{"compound": "the second intermediate in the aqueous cleavage of the Si-N bond of SiF3-N(SiH3)2 (a cluster model of silicon nitride) by H3PO4", "system": "2 further explicit waters, etchant at 1 mol/L, associative path; at this point: adduct", "method": "ωB97M-V/SMD//B3LYP-D4", "Wiberg bond index (WBI) for the Si-N bond to the departing group": 0.73, "IAO charge on the central Si atom [e]": 1.96, "IAO-derived partial atomic charge on the N being displaced [e]": -1.33, "WBI of the newly formed Si–O bond": 0.64}
{"compound": "transition state 3 for aqueous-phase rupture of the Si–N bond by H2F3⁻ in a Si(NHSiH3)(NH2)2-NHSiH3 cluster representing silicon nitride", "system": "3 further explicit waters, etchant at 1 mol/L, associative path; at this point: Si-F forms", "method": "ωB97M-V/SMD//B3LYP-D4", "Wiberg bond index (WBI) for the Si-N bond to the departing group": 0.69, "IAO charge on the central Si atom [e]": 1.77, "IAO-derived partial atomic charge on the N being displaced [e]": -1.18, "Si-F Wiberg bond order (forming bond)": 0.10}